First-principles data

formula & case & theory & Sr(5s) character of the hole left by vertical ionisation [%] & residual weight of the vertically ionized orbital after projecting out the occupied free-atom shells [%] & root-mean-square orbital radius r$_{rms}$ of the electron removed by vertical ionization [angstrom] \\
\hline
gaseous SrCl & name: strontium monochloride & ωB97M-V//ωB97X-D3(BJ) & 86 & 10 & 2.4 \\